Computed values

W2Se3Te (C2/m), atomically thin sheet, 1L nanosheet by PBE -> directionally averaged hole effective mass (harmonic mean) 0.440 m0
CoMoS2Se2 (Cm), atomically thin sheet, 1L nanosheet by rev-vdW-DF2 -> net spin moment 0.2 Bohr magnetons per atom
HfTiN (Cmmm), (100) surface, 10.4 Å film by PBEsol -> electronic density of states near the Fermi level (within about 0.2 eV) 0.667 states/eV per atom
WMoTe4 (P-6m2) by rev-vdW-DF2 -> calculated widest band gap in the vicinity of the Fermi level 0.745 eV, calculated gap between the highest occupied and lowest unoccupied levels 0.745 eV
fcc Th, (110) facet, film 5.3 angstroms in thickness by r2SCAN -> WF 3.0 eV; vs lab value: Th (Fm-3m): work function = 3.35 eV (outgassed surface, thermionic emission)
TaNbC2 (R-3m), neutral vacant carbon site (Va_{C}), periodic cell with 28 atoms by PBE -> electronic density of states near the Fermi level (within about 0.4 eV) 0.366 states/eV per atom
Ge3H, atomically thin sheet by WC -> calculated lowest direct bandgap 0.473 eV
GaAlSb2 (Pmc21), (010) facet, film 22.7 angstroms in thickness by SevenNet-0 (machine-learned potential) -> surface energy γ 0.4 J m⁻²
Pb2TeS (R-3m), neutral vacant tellurium site (Va_{Te}), 28-atom host supercell, chemical potentials taken from the elemental phases by r2SCAN -> formation energy E_f 2.4 eV
NbReSi (P31m), neutral vacant rhenium site (Va_{Re}), periodic cell with 27 atoms by PBEsol -> electronic density of states near the Fermi level (within about 0.4 eV) 0.483 states/eV per atom
Fe3Ni2 (C2/m) by PBEsol (remark: doubtful) -> spin polarisation of the electronic states near the Fermi level -43.38 %
Sn2SeS3 (P-3m1), atomically thin sheet, 2L by PBE+D3(BJ) -> directionally averaged hole effective mass (harmonic mean) 0.478 m0
MnHgSeTe (P3m1), (11-20) surface, 8.8 Å film by rev-vdW-DF2 (remark: not the ground state) -> net spin moment 1.2 Bohr magnetons per atom
K2Au3 (Immm), (100) facet, film 7.3 angstroms in thickness by PBEsol -> WF 3.2 eV
Ga4Al2P5N (C2), neutral gallium interstitial (Ga_{i}), periodic cell with 36 atoms by r2SCAN -> greatest distance moved by any host atom 0.244 Å
HfZr3N4 (Imm2), chlorine atom occupying a nitrogen lattice site (Cl_{N}) (next to 2 Hf and 4 Zr), 25% Cl doping by r2SCAN -> electronic density of states near the Fermi level (within about 0.4 eV) 0.371 states/eV per atom
SnGeSe2 (Cmc21), (110) facet, film 12.5 angstroms in thickness by LDA -> surface energy γ 0.4 J m⁻²
Si2CGe (P3m1), (11-20) facet, film 6.8 angstroms in thickness by r2SCAN -> surface energy γ 0.4 J m⁻²
PdNiSi2 (Pmn21), (010) facet, film 5.4 angstroms in thickness by PBEsol -> WF 5.0 eV
BiInSe3 (R3m), atomically thin sheet, 3L by PBE+D3(BJ) (remark: doubtful) -> VBM depth below vacuum 5.1 eV
Ge2SbAlTe5 (P3m1), bismuth atom occupying a tellurium lattice site (Bi_{Te}) (next to 6 Ge), substitution level 1/20 by rev-vdW-DF2 -> substitution energy 1.0 eV
MoSSe (Cm) by r²SCAN+rVV10 -> calculated lowest direct bandgap 1.505 eV
KAlF4 (I-4m2), (100) facet, film 18.3 angstroms in thickness by PBE -> surface energy γ 0.2 J m⁻²
ThCd3 (P63/mmc) by PBEsol -> mean atomic volume 24 A^3/atom